DFT results

| Crystal | Symmetry | System | Functional | E_f [eV per atom] |
|---|---|---|---|---|
| PdGeO3 | Pmma | - | r²SCAN | -1.18 |
| cubic antiperovskite K₃OBr | - | - | r²SCAN+rVV10 | -1.52 |
| hexagonal KBa₂Cu₃P₃ | P6̄m2, hexagonal | - | GGA-PBEsol | -0.61 |
| tetragonal Y₂CuO₅ | I4/m, tetragonal | non-spin-polarized | r²SCAN+rVV10 | -2.51 |
| hexagonal YbHgPb | P6₃/mmc, hexagonal | - | r²SCAN | -0.41 |
| cubic Zr₃CdC | Pm3̄m, cubic | - | r²SCAN | -0.52 |
| tetragonal Ac₂IrTl₄In₄ | P4/mmm, tetragonal | - | r²SCAN | -0.28 |
| tetragonal KTlF₂ | P4/mmm, tetragonal | - | optB86b-vdW | -2.31 |